Calculations on Pb2ZrTiO6 [Amm2] with SevenNet-l3i5 (machine-learned potential) yield a cell volume per atom of 14.5 Å³ per atom.
Calculations on Sb2SSeI2 [Pmn2_1, #31] (ε_biax = -3% in the (001) plane, all other strains zero) with PBEsol+D3(BJ) yield an orientationally averaged effective hole mass (harmonic average) of 0.852 m₀.
With r2SCAN, we obtain for an atomically thin sheet of MoSeTe (isotropic in-plane strain of +1.2%) a computed electronic band gap of 1.16 eV.
Calculations on HgS [P6_3mc, #186] with Stillinger-Weber (force field) yield a lowest ω_opt(Γ) (< 0 if imaginary) of 38.07 cm⁻¹.